Calculated properties

At the r2SCAN+U level, FeCrSeO6 in P312 shows a ΔEf of -1.40 eV atom⁻¹.
At the r²SCAN level, AlCo₄Y in Cmmm shows a ΔEf of -0.23 eV atom⁻¹.
According to r²SCAN, RuBe2 in P63/mmc has a ΔEf of -0.34 eV atom⁻¹.
At the PBEsol+U+V level, Cs2MnO3 in Cmcm (element: Mn) shows a mean Hubbard parameter U from linear-response calculations of 6.99 eV, a metal–ligand Hubbard ⟨V⟩ (LR) of 1.41 eV and a fraction of d character at the top of the valence band in PBEsol+U+V of 13 %.